[optB88-vdW] Ti5Zr (P-62m, hexagonal), on the lattice of Ti5Ta: electronic density of states near the Fermi level (within about 0.2 eV) = 1.156 states/eV per atom
[GFN1-xTB (tight binding)] Ti6SeO5 (P-62m, hexagonal), -2% biaxial strain in the (10-10) plane: volume per atom = 11.3 Å^3/atom
[DFT (LDA)] Al4GaN3O3 (Pmm2): electron band mass = 0.35 mₑ
[DFT-HSE06] L12 Ni3Sn (Pm-3m): electronic density of states near the Fermi level (within about 0.2 eV) = 0.430 states/eV per atom, mean Fermi velocity ⟨v_F⟩ = 2.236 10⁵ m/s
[HSE12s] InAgCu2Sn8 (I4/mmm, tetragonal): electronic density of states near the Fermi level (within about 0.4 eV) = 0.367 states/eV per atom
[DFT-r2SCAN] Ba2Y2Zn3Ag5 (P1, triclinic): volume per atom = 24.6 Å^3/atom
[DFT-r2SCAN] Ta4ZnC2P (P-6m2, hexagonal): calculated band gap = 0.00 eV
[DFT-PBEsol] D022 Pd3In, +2.25% uniaxial strain along [110]: electronic density of states near the Fermi level (within about 0.2 eV) = 0.405 states/eV per atom, mean Fermi velocity ⟨v_F⟩ = 6.405 10⁵ m/s, energy difference ΔE with respect to the unstrained lattice = 2.509 meV atom⁻¹, uniaxial normal stress (compression negative) = 2.183 GPa
[WC] TlBiS2 (R3m, rhombohedral), on the lattice of TlBiSe2: calculated minimum vertical band gap = 1.091 eV [measured: unstrained TlBiS2 (R-3m): band gap = 0.4 eV]
[evGW@r²SCAN] γ-InSe (R3m): calculated band gap = 1.54 eV [measured: band gap = 1.29 eV (γ)]
[DFT-PBEsol] GaAl4PSb4 (R3m), +3% biaxial strain in the (0001) plane, other dimensions held (remark: without LO-TO splitting): maximum zone-center phonon frequency (no LO-TO splitting) = 397 cm⁻¹
[AM05] Ba2Ca4HfO8 (I4/mmm, tetragonal): m_h* (harmonic average over directions) = 0.770 mₑ
[DFT-PBEsol] WPtRu (P4/nmm, tetragonal): electronic density of states near the Fermi level (within about 0.2 eV) = 0.574 states/eV per atom, polycrystalline shear modulus in the Voigt-Reuss-Hill approximation = 143.4 GPa, modulus of elasticity (Hill average) = 372.9 GPa, single-crystal elastic constant C11 = 636.3 GPa, single-crystal elastic constant C12 = 92.90 GPa, single-crystal elastic constant C13 = 206.3 GPa
[DFT-PBEsol] KNa2As (Pmmn): polycrystalline shear modulus in the Voigt-Reuss-Hill approximation = 9.84 GPa, modulus of elasticity (Hill average) = 24.44 GPa, highest Gamma-point phonon wavenumber of the calculated cell = 213.2 cm⁻¹, ν (Hill average) = 0.242, longitudinal sound speed in the polycrystalline material = 3.570 km s⁻¹, polycrystalline shear wave velocity = 2.083 km s⁻¹
[SevenNet-l3i5 (machine-learned potential)] Ag2AlGaS4 (I-4, tetragonal): bulk modulus B = 63 GPa
[DFT-PBEsol] CdHgZn2Se4 (P3m1), at 2 GPa (remark: without LO-TO splitting): maximum zone-center phonon frequency (no LO-TO splitting) = 235 cm⁻¹
[DFT-PBEsol] SnSi4Ge2C (Pm, monoclinic), -1% biaxial strain in the (001) plane (remark: without LO-TO splitting): maximum zone-center phonon frequency (no LO-TO splitting) = 758 cm⁻¹
[DFT-r2SCAN] Ti2Al (P63/mmc): lowest Γ-point phonon frequency excluding acoustic modes (imaginary reported as negative) = 129.0 cm⁻¹
[PET-OMat-S (machine-learned potential)] In3AlP3Sb (R3m, rhombohedral), +2.25% shear strain between [0001] and [11-20]: lowest Γ-point phonon frequency excluding acoustic modes (imaginary reported as negative) = 33.36 cm⁻¹
[r²SCAN+SOC] Mg3CuGa2Al3 (P-62m, hexagonal): volume per atom = 17.3 Å^3/atom
[DFT-PBEsol] VFe2Cu (I-4m2) (remark: doubtful): single-crystal elastic constant C12 = 196.0 GPa, single-crystal elastic constant C13 = 174.5 GPa, single-crystal elastic constant C33 = 242.3 GPa, single-crystal elastic constant C44 = 134.1 GPa, maximum atom-resolved spin moment = 1.873 Bohr magnetons, ν (Hill average) = 0.335
[DFT-HSE06] CaRu2BGe2 (P4/mmm, tetragonal): calculated band gap = 0.00 eV
[r²SCAN+D3(BJ)-ATM] CaBi2TiO6 (R3, rhombohedral): static dielectric constant κ = 36.0
[DFT (LDA)] tetragonal CHN (I4mm): lowest Γ-point phonon frequency excluding acoustic modes (imaginary reported as negative) = 269.7 cm⁻¹